Relaxed structures from a DFT study of an adlayer of Cp on Al/Cu-terminated η2-CuAl(001) (axes b < c < a)

They can include metastable forms and reference structures, such as a clean host or a free molecule. Learned potentials proposed many of the starting structures, and made any amorphous part.

A slab (Al72C5Cu66H5), relaxed in rev-vdW-DF2 with the first 96 atoms held:
148
Lattice="12.7364 0 0 -3.9308 11.6078 0 0 0 30" pbc="T T F"
Al 2.988 1.012 6
Al 9.356 1.012 6
Cu 0.957 2.48 6.026
Cu 7.325 2.48 6.026
Al 1.677 4.881 6
Al 8.045 4.881 6
Cu -0.354 6.35 6.026
Cu 6.015 6.35 6.026
Al 0.367 8.75 6
Al 6.735 8.75 6
Cu -1.664 10.219 6.026
Cu 4.704 10.219 6.026
Al 0.236 0.08 6.053
Al 6.604 0.08 6.053
Al -1.074 3.949 6.053
Al 5.294 3.949 6.053
Al -2.385 7.819 6.053
Al 3.984 7.819 6.053
Cu 3.058 3.192 7.314
Cu 9.426 3.192 7.314
Cu 1.748 7.061 7.314
Cu 8.116 7.061 7.314
Cu 0.438 10.931 7.314
Cu 6.806 10.931 7.314
Cu 5.284 1.789 7.399
Cu 11.652 1.789 7.399
Cu 3.973 5.659 7.399
Cu 10.341 5.659 7.399
Cu 2.663 9.528 7.399
Cu 9.031 9.528 7.399
Al 0.909 2.464 8.638
Al 7.277 2.464 8.638
Al -0.401 6.334 8.638
Al 5.967 6.334 8.638
Al -1.711 10.203 8.638
Al 4.657 10.203 8.638
Al 3.487 1.181 8.86
Al 9.855 1.181 8.86
Al 2.177 5.05 8.86
Al 8.545 5.05 8.86
Al 0.866 8.919 8.86
Al 7.235 8.919 8.86
Al 4.754 3.767 9.083
Al 11.123 3.767 9.083
Al 3.444 7.636 9.083
Al 9.812 7.636 9.083
Al 2.134 11.505 9.083
Al 8.502 11.505 9.083
Cu 1.69 0.572 10.321
Cu 8.059 0.572 10.321
Cu 0.38 4.442 10.321
Cu 6.748 4.442 10.321
Cu -0.93 8.311 10.321
Cu 5.438 8.311 10.321
Cu 2.605 3.039 10.406
Cu 8.974 3.039 10.406
Cu 1.295 6.908 10.406
Cu 7.663 6.908 10.406
Cu -0.015 10.777 10.406
Cu 6.353 10.777 10.406
Al 3.986 1.35 11.72
Al 10.354 1.35 11.72
Al 0.37 2.282 11.668
Al 6.738 2.282 11.668
Cu 4.707 3.75 11.694
Cu 11.075 3.75 11.694
Al 2.676 5.219 11.72
Al 9.044 5.219 11.72
Al -0.941 6.151 11.668
Al 5.427 6.151 11.668
Cu 3.397 7.62 11.694
Cu 9.765 7.62 11.694
Al 1.366 9.088 11.72
Al 7.734 9.088 11.72
Al -2.251 10.02 11.668
Al 4.117 10.02 11.668
Cu 2.086 11.489 11.694
Cu 8.455 11.489 11.694
Cu 1.75 0.593 12.982
Cu 8.119 0.593 12.982
Cu 0.44 4.462 12.982
Cu 6.808 4.462 12.982
Cu -0.87 8.331 12.982
Cu 5.498 8.331 12.982
Cu 2.666 3.059 13.067
Cu 9.034 3.059 13.067
Cu 1.355 6.928 13.067
Cu 7.723 6.928 13.067
Cu 0.045 10.798 13.067
Cu 6.413 10.798 13.067
Al 4.659 3.734 14.305
Al 11.028 3.734 14.305
Al 3.349 7.604 14.305
Al 9.717 7.604 14.305
Al 2.039 11.473 14.305
Al 8.407 11.473 14.305
Al 7.217 2.439 14.544
Al 5.914 6.314 14.539
Al 4.594 10.185 14.545
Al 0.907 2.432 14.596
Al -0.423 6.359 14.595
Al -1.776 10.18 14.551
Al 2.169 5.046 14.702
Al 3.44 1.129 14.776
Al 9.795 1.162 14.758
Al 8.488 5.025 14.76
Al 0.797 8.934 14.774
Al 7.176 8.901 14.771
Cu 11.783 1.874 16.022
Cu -0.016 4.308 15.989
Cu 10.499 5.67 16.023
Cu 5.434 1.838 16.076
Cu 4.155 5.716 16.065
Cu 2.811 9.581 16.077
Cu 9.184 9.58 16.077
Cu 1.204 0.438 16.193
Cu 7.591 0.424 16.179
Cu 6.291 4.268 16.175
Cu -1.402 8.12 16.196
Cu 4.965 8.156 16.181
Al 3.937 3.486 17.134
Al 2.616 7.353 17.126
Al 9.077 7.359 17.146
Al 1.334 11.235 17.14
Al 7.756 11.279 17.15
Cu 2.029 4.995 17.173
Cu 3.28 1.146 17.29
Cu 9.735 1.16 17.268
Al 7.812 2.644 17.279
Cu 8.436 4.992 17.269
Al 6.413 6.469 17.3
Cu 0.679 8.821 17.287
Cu 7.085 8.869 17.285
Al -1.309 10.339 17.326
Al 5.097 10.367 17.307
Al 10.627 3.598 17.537
Al 1.127 2.616 17.557
Al -0.138 6.343 17.558
C -1.052 3.954 19.262
C 0.212 3.105 19.421
C -0.567 5.398 19.421
H 0.072 2.117 19.884
H -1.282 6.096 19.884
C 1.208 4 20.023
C 0.767 5.296 20.023
H 10.962 3.708 20.067
H 2.192 3.678 20.369
H 1.351 6.151 20.37

A slab (Al72C5Cu66H5), relaxed in rev-vdW-DF2 with the first 96 atoms held:
148
Lattice="12.7364 0 0 -3.9308 11.6078 0 0 0 30" pbc="T T F"
Al 2.988 1.012 6
Al 9.356 1.012 6
Cu 0.957 2.48 6.026
Cu 7.325 2.48 6.026
Al 1.677 4.881 6
Al 8.045 4.881 6
Cu -0.354 6.35 6.026
Cu 6.015 6.35 6.026
Al 0.367 8.75 6
Al 6.735 8.75 6
Cu -1.664 10.219 6.026
Cu 4.704 10.219 6.026
Al 0.236 0.08 6.053
Al 6.604 0.08 6.053
Al -1.074 3.949 6.053
Al 5.294 3.949 6.053
Al -2.385 7.819 6.053
Al 3.984 7.819 6.053
Cu 3.058 3.192 7.314
Cu 9.426 3.192 7.314
Cu 1.748 7.061 7.314
Cu 8.116 7.061 7.314
Cu 0.438 10.931 7.314
Cu 6.806 10.931 7.314
Cu 5.284 1.789 7.399
Cu 11.652 1.789 7.399
Cu 3.973 5.659 7.399
Cu 10.341 5.659 7.399
Cu 2.663 9.528 7.399
Cu 9.031 9.528 7.399
Al 0.909 2.464 8.638
Al 7.277 2.464 8.638
Al -0.401 6.334 8.638
Al 5.967 6.334 8.638
Al -1.711 10.203 8.638
Al 4.657 10.203 8.638
Al 3.487 1.181 8.86
Al 9.855 1.181 8.86
Al 2.177 5.05 8.86
Al 8.545 5.05 8.86
Al 0.866 8.919 8.86
Al 7.235 8.919 8.86
Al 4.754 3.767 9.083
Al 11.123 3.767 9.083
Al 3.444 7.636 9.083
Al 9.812 7.636 9.083
Al 2.134 11.505 9.083
Al 8.502 11.505 9.083
Cu 1.69 0.572 10.321
Cu 8.059 0.572 10.321
Cu 0.38 4.442 10.321
Cu 6.748 4.442 10.321
Cu -0.93 8.311 10.321
Cu 5.438 8.311 10.321
Cu 2.605 3.039 10.406
Cu 8.974 3.039 10.406
Cu 1.295 6.908 10.406
Cu 7.663 6.908 10.406
Cu -0.015 10.777 10.406
Cu 6.353 10.777 10.406
Al 3.986 1.35 11.72
Al 10.354 1.35 11.72
Al 0.37 2.282 11.668
Al 6.738 2.282 11.668
Cu 4.707 3.75 11.694
Cu 11.075 3.75 11.694
Al 2.676 5.219 11.72
Al 9.044 5.219 11.72
Al -0.941 6.151 11.668
Al 5.427 6.151 11.668
Cu 3.397 7.62 11.694
Cu 9.765 7.62 11.694
Al 1.366 9.088 11.72
Al 7.734 9.088 11.72
Al -2.251 10.02 11.668
Al 4.117 10.02 11.668
Cu 2.086 11.489 11.694
Cu 8.455 11.489 11.694
Cu 1.75 0.593 12.982
Cu 8.119 0.593 12.982
Cu 0.44 4.462 12.982
Cu 6.808 4.462 12.982
Cu -0.87 8.331 12.982
Cu 5.498 8.331 12.982
Cu 2.666 3.059 13.067
Cu 9.034 3.059 13.067
Cu 1.355 6.928 13.067
Cu 7.723 6.928 13.067
Cu 0.045 10.798 13.067
Cu 6.413 10.798 13.067
Al 4.659 3.734 14.305
Al 11.028 3.734 14.305
Al 3.349 7.604 14.305
Al 9.717 7.604 14.305
Al 2.039 11.473 14.305
Al 8.407 11.473 14.305
Al 0.849 2.442 14.543
Al -0.459 6.314 14.545
Al 5.911 6.309 14.549
Al -1.773 10.18 14.538
Al 4.593 10.175 14.542
Al 7.257 2.464 14.582
Al 9.826 1.136 14.746
Al 3.429 1.161 14.739
Al 2.117 5.025 14.781
Al 8.492 5.066 14.759
Al 0.812 8.904 14.782
Al 7.173 8.902 14.774
Cu 5.431 1.828 16.018
Cu 7.61 0.438 16.102
Cu 11.803 1.853 16.076
Cu 6.296 4.265 16.146
Cu 4.134 5.7 16.089
Cu 10.502 5.701 16.085
Cu 2.812 9.622 16.113
Cu 9.188 9.573 16.077
Cu 1.212 0.409 16.165
Cu -0.086 4.29 16.174
Cu -1.383 8.156 16.169
Cu 4.968 8.151 16.166
Al 9.045 7.358 17.144
Al 7.731 11.249 17.139
Cu 3.333 1.133 17.226
Cu 9.68 1.131 17.249
Al 4.066 3.5 17.227
Al 10.301 3.484 17.16
Al 2.692 7.39 17.154
Al 1.355 2.618 17.289
Cu 2.043 4.992 17.303
Cu 8.37 4.963 17.272
Al 0.049 6.496 17.31
Al 6.389 6.455 17.315
Cu 0.736 8.912 17.307
Cu 7.076 8.858 17.286
Al -1.231 10.368 17.27
Al 5.078 10.362 17.297
Al 1.489 11.352 17.381
Al 7.532 2.531 17.536
C 6.836 2.104 19.529
C 6.409 0.714 19.642
H 3.155 11.468 19.678
C 5.652 2.896 19.806
C 5.037 0.694 19.907
H 7.808 2.401 19.944
H 5.64 3.983 19.885
C 4.569 2.047 19.992
H 0.505 11.413 20.093
H 3.544 2.345 20.204

A slab (Al72C5Cu66H5), relaxed in rev-vdW-DF2 with the first 96 atoms held:
148
Lattice="12.7364 0 0 -3.9308 11.6078 0 0 0 30" pbc="T T F"
Al 2.988 1.012 6
Al 9.356 1.012 6
Cu 0.957 2.48 6.026
Cu 7.325 2.48 6.026
Al 1.677 4.881 6
Al 8.045 4.881 6
Cu -0.354 6.35 6.026
Cu 6.015 6.35 6.026
Al 0.367 8.75 6
Al 6.735 8.75 6
Cu -1.664 10.219 6.026
Cu 4.704 10.219 6.026
Al 0.236 0.08 6.053
Al 6.604 0.08 6.053
Al -1.074 3.949 6.053
Al 5.294 3.949 6.053
Al -2.385 7.819 6.053
Al 3.984 7.819 6.053
Cu 3.058 3.192 7.314
Cu 9.426 3.192 7.314
Cu 1.748 7.061 7.314
Cu 8.116 7.061 7.314
Cu 0.438 10.931 7.314
Cu 6.806 10.931 7.314
Cu 5.284 1.789 7.399
Cu 11.652 1.789 7.399
Cu 3.973 5.659 7.399
Cu 10.341 5.659 7.399
Cu 2.663 9.528 7.399
Cu 9.031 9.528 7.399
Al 0.909 2.464 8.638
Al 7.277 2.464 8.638
Al -0.401 6.334 8.638
Al 5.967 6.334 8.638
Al -1.711 10.203 8.638
Al 4.657 10.203 8.638
Al 3.487 1.181 8.86
Al 9.855 1.181 8.86
Al 2.177 5.05 8.86
Al 8.545 5.05 8.86
Al 0.866 8.919 8.86
Al 7.235 8.919 8.86
Al 4.754 3.767 9.083
Al 11.123 3.767 9.083
Al 3.444 7.636 9.083
Al 9.812 7.636 9.083
Al 2.134 11.505 9.083
Al 8.502 11.505 9.083
Cu 1.69 0.572 10.321
Cu 8.059 0.572 10.321
Cu 0.38 4.442 10.321
Cu 6.748 4.442 10.321
Cu -0.93 8.311 10.321
Cu 5.438 8.311 10.321
Cu 2.605 3.039 10.406
Cu 8.974 3.039 10.406
Cu 1.295 6.908 10.406
Cu 7.663 6.908 10.406
Cu -0.015 10.777 10.406
Cu 6.353 10.777 10.406
Al 3.986 1.35 11.72
Al 10.354 1.35 11.72
Al 0.37 2.282 11.668
Al 6.738 2.282 11.668
Cu 4.707 3.75 11.694
Cu 11.075 3.75 11.694
Al 2.676 5.219 11.72
Al 9.044 5.219 11.72
Al -0.941 6.151 11.668
Al 5.427 6.151 11.668
Cu 3.397 7.62 11.694
Cu 9.765 7.62 11.694
Al 1.366 9.088 11.72
Al 7.734 9.088 11.72
Al -2.251 10.02 11.668
Al 4.117 10.02 11.668
Cu 2.086 11.489 11.694
Cu 8.455 11.489 11.694
Cu 1.75 0.593 12.982
Cu 8.119 0.593 12.982
Cu 0.44 4.462 12.982
Cu 6.808 4.462 12.982
Cu -0.87 8.331 12.982
Cu 5.498 8.331 12.982
Cu 2.666 3.059 13.067
Cu 9.034 3.059 13.067
Cu 1.355 6.928 13.067
Cu 7.723 6.928 13.067
Cu 0.045 10.798 13.067
Cu 6.413 10.798 13.067
Al 4.659 3.734 14.305
Al 11.028 3.734 14.305
Al 3.349 7.604 14.305
Al 9.717 7.604 14.305
Al 2.039 11.473 14.305
Al 8.407 11.473 14.305
Al 7.219 2.442 14.548
Al -0.465 6.326 14.539
Al 5.915 6.312 14.543
Al -1.778 10.188 14.547
Al 4.595 10.182 14.544
Al 0.888 2.436 14.575
Al 9.796 1.159 14.75
Al 2.144 5.055 14.725
Al 3.434 1.137 14.782
Al 8.491 5.032 14.774
Al 0.802 8.902 14.78
Al 7.175 8.901 14.772
Cu 11.789 1.86 16.029
Cu 5.428 1.847 16.079
Cu -0.044 4.289 16.068
Cu 4.146 5.711 16.075
Cu 10.514 5.675 16.081
Cu 2.811 9.586 16.08
Cu 9.187 9.581 16.075
Cu 1.2 0.445 16.209
Cu 7.585 0.421 16.179
Cu 6.3 4.273 16.177
Cu -1.399 8.145 16.176
Cu 4.974 8.151 16.175
Al 3.952 3.498 17.144
Al 2.671 7.376 17.144
Al 1.342 11.256 17.148
Al 7.742 11.261 17.139
Cu 9.721 1.139 17.249
Cu 2.023 5.001 17.212
Al 9.073 7.364 17.152
Cu 3.281 1.157 17.308
Al 7.802 2.635 17.283
Cu 8.447 4.978 17.293
Al -0.003 6.437 17.328
Al 6.425 6.463 17.303
Cu 0.695 8.857 17.3
Cu 7.086 8.862 17.287
Al -1.301 10.356 17.316
Al 5.091 10.356 17.306
Al 1.183 2.634 17.498
Al 10.609 3.554 17.474
C 11.456 3.467 19.508
C 0.004 2.771 19.606
H 0.098 1.687 19.7
H 10.534 2.956 19.814
C -1.021 4.828 19.889
C 0.966 3.714 20.023
H -1.781 5.606 19.966
C 0.343 4.983 20.149
H 2.018 3.504 20.214
H 0.844 5.909 20.423

A slab (Al72C5Cu66H5), relaxed in rev-vdW-DF2 with the first 96 atoms held:
148
Lattice="12.7364 0 0 -3.9308 11.6078 0 0 0 30" pbc="T T F"
Al 2.988 1.012 6
Al 9.356 1.012 6
Cu 0.957 2.48 6.026
Cu 7.325 2.48 6.026
Al 1.677 4.881 6
Al 8.045 4.881 6
Cu -0.354 6.35 6.026
Cu 6.015 6.35 6.026
Al 0.367 8.75 6
Al 6.735 8.75 6
Cu -1.664 10.219 6.026
Cu 4.704 10.219 6.026
Al 0.236 0.08 6.053
Al 6.604 0.08 6.053
Al -1.074 3.949 6.053
Al 5.294 3.949 6.053
Al -2.385 7.819 6.053
Al 3.984 7.819 6.053
Cu 3.058 3.192 7.314
Cu 9.426 3.192 7.314
Cu 1.748 7.061 7.314
Cu 8.116 7.061 7.314
Cu 0.438 10.931 7.314
Cu 6.806 10.931 7.314
Cu 5.284 1.789 7.399
Cu 11.652 1.789 7.399
Cu 3.973 5.659 7.399
Cu 10.341 5.659 7.399
Cu 2.663 9.528 7.399
Cu 9.031 9.528 7.399
Al 0.909 2.464 8.638
Al 7.277 2.464 8.638
Al -0.401 6.334 8.638
Al 5.967 6.334 8.638
Al -1.711 10.203 8.638
Al 4.657 10.203 8.638
Al 3.487 1.181 8.86
Al 9.855 1.181 8.86
Al 2.177 5.05 8.86
Al 8.545 5.05 8.86
Al 0.866 8.919 8.86
Al 7.235 8.919 8.86
Al 4.754 3.767 9.083
Al 11.123 3.767 9.083
Al 3.444 7.636 9.083
Al 9.812 7.636 9.083
Al 2.134 11.505 9.083
Al 8.502 11.505 9.083
Cu 1.69 0.572 10.321
Cu 8.059 0.572 10.321
Cu 0.38 4.442 10.321
Cu 6.748 4.442 10.321
Cu -0.93 8.311 10.321
Cu 5.438 8.311 10.321
Cu 2.605 3.039 10.406
Cu 8.974 3.039 10.406
Cu 1.295 6.908 10.406
Cu 7.663 6.908 10.406
Cu -0.015 10.777 10.406
Cu 6.353 10.777 10.406
Al 3.986 1.35 11.72
Al 10.354 1.35 11.72
Al 0.37 2.282 11.668
Al 6.738 2.282 11.668
Cu 4.707 3.75 11.694
Cu 11.075 3.75 11.694
Al 2.676 5.219 11.72
Al 9.044 5.219 11.72
Al -0.941 6.151 11.668
Al 5.427 6.151 11.668
Cu 3.397 7.62 11.694
Cu 9.765 7.62 11.694
Al 1.366 9.088 11.72
Al 7.734 9.088 11.72
Al -2.251 10.02 11.668
Al 4.117 10.02 11.668
Cu 2.086 11.489 11.694
Cu 8.455 11.489 11.694
Cu 1.75 0.593 12.982
Cu 8.119 0.593 12.982
Cu 0.44 4.462 12.982
Cu 6.808 4.462 12.982
Cu -0.87 8.331 12.982
Cu 5.498 8.331 12.982
Cu 2.666 3.059 13.067
Cu 9.034 3.059 13.067
Cu 1.355 6.928 13.067
Cu 7.723 6.928 13.067
Cu 0.045 10.798 13.067
Cu 6.413 10.798 13.067
Al 4.659 3.734 14.305
Al 11.028 3.734 14.305
Al 3.349 7.604 14.305
Al 9.717 7.604 14.305
Al 2.039 11.473 14.305
Al 8.407 11.473 14.305
Al 0.844 2.442 14.53
Al 7.215 2.436 14.538
Al -0.463 6.31 14.532
Al -1.761 10.185 14.547
Al 4.591 10.185 14.538
Al 5.962 6.333 14.597
Al 2.115 5.028 14.74
Al 8.524 5.006 14.747
Al 7.194 8.941 14.746
Al 3.437 1.175 14.779
Al 9.799 1.163 14.773
Al 0.823 8.89 14.782
Cu 4.104 5.704 15.97
Cu 11.814 1.838 16.077
Cu 5.438 1.895 16.105
Cu 6.322 4.318 16.065
Cu 10.503 5.726 16.08
Cu 5.024 8.148 16.068
Cu 2.849 9.536 16.105
Cu 9.204 9.577 16.08
Cu 1.25 0.42 16.165
Cu 7.6 0.415 16.154
Cu -0.087 4.282 16.156
Cu -1.38 8.161 16.171
Al 10.359 3.516 17.148
Al 7.742 11.236 17.146
Al 1.412 11.259 17.143
Al 1.455 2.648 17.231
Cu 2.055 5.011 17.228
Al 0.139 6.517 17.233
Al 8.997 7.358 17.155
Cu 9.696 1.125 17.285
Cu 3.385 1.179 17.301
Al 7.685 2.631 17.3
Cu 8.368 5.008 17.255
Cu 7.07 8.843 17.253
Cu 0.78 8.856 17.303
Al 5.078 10.314 17.302
Al -1.233 10.364 17.307
Al 4.232 3.671 17.52
Al 2.97 7.394 17.523
Al 6.207 6.414 17.572
C 5.12 6.047 19.274
C 4.637 4.596 19.404
C 3.85 6.899 19.407
H 5.328 3.899 19.898
C 3.274 4.689 19.929
C 2.829 5.99 19.93
H 3.97 7.871 19.906
H 5.822 6.287 20.097
H 2.678 3.832 20.248
H 1.834 6.302 20.252

A slab (Al72C5Cu66H5), relaxed in rev-vdW-DF2 with the first 96 atoms held:
148
Lattice="12.7364 0 0 -3.9308 11.6078 0 0 0 30" pbc="T T F"
Al 2.988 1.012 6
Al 9.356 1.012 6
Cu 0.957 2.48 6.026
Cu 7.325 2.48 6.026
Al 1.677 4.881 6
Al 8.045 4.881 6
Cu -0.354 6.35 6.026
Cu 6.015 6.35 6.026
Al 0.367 8.75 6
Al 6.735 8.75 6
Cu -1.664 10.219 6.026
Cu 4.704 10.219 6.026
Al 0.236 0.08 6.053
Al 6.604 0.08 6.053
Al -1.074 3.949 6.053
Al 5.294 3.949 6.053
Al -2.385 7.819 6.053
Al 3.984 7.819 6.053
Cu 3.058 3.192 7.314
Cu 9.426 3.192 7.314
Cu 1.748 7.061 7.314
Cu 8.116 7.061 7.314
Cu 0.438 10.931 7.314
Cu 6.806 10.931 7.314
Cu 5.284 1.789 7.399
Cu 11.652 1.789 7.399
Cu 3.973 5.659 7.399
Cu 10.341 5.659 7.399
Cu 2.663 9.528 7.399
Cu 9.031 9.528 7.399
Al 0.909 2.464 8.638
Al 7.277 2.464 8.638
Al -0.401 6.334 8.638
Al 5.967 6.334 8.638
Al -1.711 10.203 8.638
Al 4.657 10.203 8.638
Al 3.487 1.181 8.86
Al 9.855 1.181 8.86
Al 2.177 5.05 8.86
Al 8.545 5.05 8.86
Al 0.866 8.919 8.86
Al 7.235 8.919 8.86
Al 4.754 3.767 9.083
Al 11.123 3.767 9.083
Al 3.444 7.636 9.083
Al 9.812 7.636 9.083
Al 2.134 11.505 9.083
Al 8.502 11.505 9.083
Cu 1.69 0.572 10.321
Cu 8.059 0.572 10.321
Cu 0.38 4.442 10.321
Cu 6.748 4.442 10.321
Cu -0.93 8.311 10.321
Cu 5.438 8.311 10.321
Cu 2.605 3.039 10.406
Cu 8.974 3.039 10.406
Cu 1.295 6.908 10.406
Cu 7.663 6.908 10.406
Cu -0.015 10.777 10.406
Cu 6.353 10.777 10.406
Al 3.986 1.35 11.72
Al 10.354 1.35 11.72
Al 0.37 2.282 11.668
Al 6.738 2.282 11.668
Cu 4.707 3.75 11.694
Cu 11.075 3.75 11.694
Al 2.676 5.219 11.72
Al 9.044 5.219 11.72
Al -0.941 6.151 11.668
Al 5.427 6.151 11.668
Cu 3.397 7.62 11.694
Cu 9.765 7.62 11.694
Al 1.366 9.088 11.72
Al 7.734 9.088 11.72
Al -2.251 10.02 11.668
Al 4.117 10.02 11.668
Cu 2.086 11.489 11.694
Cu 8.455 11.489 11.694
Cu 1.75 0.593 12.982
Cu 8.119 0.593 12.982
Cu 0.44 4.462 12.982
Cu 6.808 4.462 12.982
Cu -0.87 8.331 12.982
Cu 5.498 8.331 12.982
Cu 2.666 3.059 13.067
Cu 9.034 3.059 13.067
Cu 1.355 6.928 13.067
Cu 7.723 6.928 13.067
Cu 0.045 10.798 13.067
Cu 6.413 10.798 13.067
Al 4.659 3.734 14.305
Al 11.028 3.734 14.305
Al 3.349 7.604 14.305
Al 9.717 7.604 14.305
Al 2.039 11.473 14.305
Al 8.407 11.473 14.305
Al 0.846 2.441 14.541
Al -0.456 6.311 14.544
Al 5.901 6.315 14.542
Al -1.772 10.182 14.541
Al 4.598 10.185 14.549
Al 7.261 2.45 14.581
Al 3.427 1.164 14.74
Al 8.5 5.068 14.744
Al 9.819 1.134 14.762
Al 2.124 5.027 14.785
Al 0.806 8.903 14.779
Al 7.175 8.898 14.774
Cu 5.423 1.847 16.017
Cu 7.59 0.437 16.149
Cu 11.798 1.854 16.081
Cu 6.314 4.277 16.095
Cu 4.152 5.669 16.114
Cu 10.508 5.702 16.081
Cu 2.818 9.589 16.089
Cu 9.185 9.578 16.078
Cu 1.209 0.41 16.17
Cu -0.074 4.281 16.171
Cu -1.385 8.146 16.169
Cu 4.969 8.148 16.166
Al 9.048 7.367 17.142
Al 7.716 11.256 17.139
Cu 3.338 1.122 17.226
Al 10.303 3.49 17.162
Cu 8.379 4.982 17.247
Al 2.701 7.367 17.154
Al 1.422 11.292 17.216
Cu 9.657 1.145 17.276
Al 1.396 2.622 17.269
Cu 2.073 4.969 17.31
Al 0.06 6.47 17.307
Al 6.397 6.458 17.297
Cu 0.728 8.878 17.3
Cu 7.072 8.867 17.285
Al -1.262 10.349 17.29
Al 5.067 10.36 17.316
Al 4.165 3.493 17.399
Al 7.516 2.572 17.532
C 6.672 2.545 19.521
C 5.429 3.31 19.617
H 5.38 4.398 19.684
C 6.311 1.177 19.822
H 7.02 0.353 19.899
C 4.392 2.417 19.913
H 7.598 2.976 19.924
C 4.935 1.097 20.008
H 3.352 2.685 20.093
H 4.366 0.196 20.228

A slab (Al72C10Cu66H10), relaxed in rev-vdW-DF2 with the first 96 atoms held:
158
Lattice="12.7364 0 0 -3.9308 11.6078 0 0 0 30" pbc="T T F"
Al 2.988 1.012 6
Al 9.356 1.012 6
Cu 0.957 2.48 6.026
Cu 7.325 2.48 6.026
Al 1.677 4.881 6
Al 8.045 4.881 6
Cu -0.354 6.35 6.026
Cu 6.015 6.35 6.026
Al 0.367 8.75 6
Al 6.735 8.75 6
Cu -1.664 10.219 6.026
Cu 4.704 10.219 6.026
Al 0.236 0.08 6.053
Al 6.604 0.08 6.053
Al -1.074 3.949 6.053
Al 5.294 3.949 6.053
Al -2.385 7.819 6.053
Al 3.984 7.819 6.053
Cu 3.058 3.192 7.314
Cu 9.426 3.192 7.314
Cu 1.748 7.061 7.314
Cu 8.116 7.061 7.314
Cu 0.438 10.931 7.314
Cu 6.806 10.931 7.314
Cu 5.284 1.789 7.399
Cu 11.652 1.789 7.399
Cu 3.973 5.659 7.399
Cu 10.341 5.659 7.399
Cu 2.663 9.528 7.399
Cu 9.031 9.528 7.399
Al 0.909 2.464 8.638
Al 7.277 2.464 8.638
Al -0.401 6.334 8.638
Al 5.967 6.334 8.638
Al -1.711 10.203 8.638
Al 4.657 10.203 8.638
Al 3.487 1.181 8.86
Al 9.855 1.181 8.86
Al 2.177 5.05 8.86
Al 8.545 5.05 8.86
Al 0.866 8.919 8.86
Al 7.235 8.919 8.86
Al 4.754 3.767 9.083
Al 11.123 3.767 9.083
Al 3.444 7.636 9.083
Al 9.812 7.636 9.083
Al 2.134 11.505 9.083
Al 8.502 11.505 9.083
Cu 1.69 0.572 10.321
Cu 8.059 0.572 10.321
Cu 0.38 4.442 10.321
Cu 6.748 4.442 10.321
Cu -0.93 8.311 10.321
Cu 5.438 8.311 10.321
Cu 2.605 3.039 10.406
Cu 8.974 3.039 10.406
Cu 1.295 6.908 10.406
Cu 7.663 6.908 10.406
Cu -0.015 10.777 10.406
Cu 6.353 10.777 10.406
Al 3.986 1.35 11.72
Al 10.354 1.35 11.72
Al 0.37 2.282 11.668
Al 6.738 2.282 11.668
Cu 4.707 3.75 11.694
Cu 11.075 3.75 11.694
Al 2.676 5.219 11.72
Al 9.044 5.219 11.72
Al -0.941 6.151 11.668
Al 5.427 6.151 11.668
Cu 3.397 7.62 11.694
Cu 9.765 7.62 11.694
Al 1.366 9.088 11.72
Al 7.734 9.088 11.72
Al -2.251 10.02 11.668
Al 4.117 10.02 11.668
Cu 2.086 11.489 11.694
Cu 8.455 11.489 11.694
Cu 1.75 0.593 12.982
Cu 8.119 0.593 12.982
Cu 0.44 4.462 12.982
Cu 6.808 4.462 12.982
Cu -0.87 8.331 12.982
Cu 5.498 8.331 12.982
Cu 2.666 3.059 13.067
Cu 9.034 3.059 13.067
Cu 1.355 6.928 13.067
Cu 7.723 6.928 13.067
Cu 0.045 10.798 13.067
Cu 6.413 10.798 13.067
Al 4.659 3.734 14.305
Al 11.028 3.734 14.305
Al 3.349 7.604 14.305
Al 9.717 7.604 14.305
Al 2.039 11.473 14.305
Al 8.407 11.473 14.305
Al 0.911 2.426 14.599
Al 7.279 2.426 14.598
Al -0.417 6.366 14.586
Al 5.952 6.366 14.586
Al -1.785 10.181 14.555
Al 4.583 10.181 14.555
Al 2.174 5.044 14.683
Al 8.542 5.043 14.683
Al 3.441 1.131 14.753
Al 9.809 1.131 14.753
Al 0.796 8.937 14.774
Al 7.164 8.937 14.774
Cu 5.41 1.875 16.024
Cu 11.778 1.875 16.024
Cu 0.001 4.304 15.986
Cu 6.37 4.304 15.986
Cu 4.162 5.686 16.01
Cu 10.53 5.686 16.01
Cu 2.803 9.582 16.087
Cu 9.171 9.582 16.087
Cu 1.186 0.441 16.213
Cu 7.555 0.441 16.213
Cu -1.421 8.126 16.219
Cu 4.948 8.126 16.219
Cu 2.111 4.91 17.142
Cu 8.479 4.911 17.142
Al 2.615 7.311 17.102
Al 8.984 7.312 17.102
Al 1.311 11.28 17.12
Al 7.679 11.28 17.121
Cu 3.277 1.258 17.245
Cu 9.645 1.257 17.245
Cu 0.683 8.826 17.282
Cu 7.051 8.826 17.282
Al -1.294 10.377 17.314
Al 5.075 10.377 17.314
Al 4.251 3.595 17.526
Al 10.619 3.595 17.526
Al -0.086 6.331 17.525
Al 6.282 6.332 17.525
Al 1.149 2.628 17.557
Al 7.518 2.629 17.557
C -1.062 3.97 19.263
C 5.306 3.97 19.264
C 0.18 3.108 19.437
C 6.548 3.109 19.437
C -0.556 5.398 19.416
C 5.811 5.398 19.417
H -1.26 6.134 19.832
H 5.107 6.134 19.832
H 0.036 2.103 19.859
H 6.406 2.104 19.859
C 1.192 3.981 20.024
C 7.561 3.981 20.023
C 0.772 5.289 20.014
C 7.14 5.29 20.013
H 4.564 3.738 20.056
H 10.933 3.739 20.056
H 1.372 6.139 20.345
H 7.741 6.14 20.342
H 2.172 3.644 20.368
H 8.541 3.645 20.366
